{"formula": "TlSe-type TlInS2", "sg": "I4/mcm", "xc": "HSE06", "calculated energy band gap [eV]": 1.53, "measured": "TlInS2 (C2/c): band gap = 2.2 eV (indirect)"}
{"formula": "cubic TlLiS", "sg": "P2_13", "xc": "HSE06", "calculated energy band gap [eV]": 2.51}
{"formula": "tetragonal CuSrTeF", "sg": "P4/nmm", "xc": "HSE06", "heat of formation [eV/atom]": -2.10}
{"formula": "BaGdAu2Ge2", "sg": "P-3m1", "xc": "r²SCAN", "G-modulus [GPa]": 35, "Young's modulus E [GPa]": 91}
{"formula": "orthorhombic PdCs2Sb2", "sg": "Cmcm", "xc": "r²SCAN", "theoretical density [g/cm^3]": 5.11, "decomposition energy ΔEd (compound minus competing phases) [meV/atom]": -63, "cohesive energy of the solid [eV/atom]": 2.74}
{"formula": "Ni2IrSi", "sg": "Imma", "xc": "r²SCAN", "largest site-resolved magnetic moment [μB]": 0.39, "spontaneous magnetization [T]": 0.21, "absolute DOS spin polarization at EF [%]": 24, "E(lowest non-FM order) − E(FM) [meV per magnetic atom]": 8.5}
{"formula": "orthorhombic VCuRb2S4", "sg": "Fddd", "xc": "r2SCAN+rVV10", "theoretical density [g/cm^3]": 3.32, "decomposition energy ΔEd (compound minus competing phases) [meV/atom]": 12, "cohesive energy of the solid [eV/atom]": 4.08}
{"formula": "orthorhombic LaAsS", "sg": "Pnma", "xc": "HSE06", "calculated energy band gap [eV]": 0.56}